Calculated properties

amorphous form of Ga2O3, Ga atom (bonded to 5 O; 3.24 Å from the defect) at interstitial H (charge -1; as H on metal; nearest metals Ga at 1.5 Å, Ga at 2.5 Å, Ga at 2.8 Å, Ga at 3.0 Å and Ga at 3.2 Å) by LAK on r²SCAN geometries (remark: such values missed their lab check; a learned potential made the glass; usually not the lowest form at this charge; includes a lasting rearrangement of the glass) → ⁷¹Ga QCC (C_Q) -19.0 MHz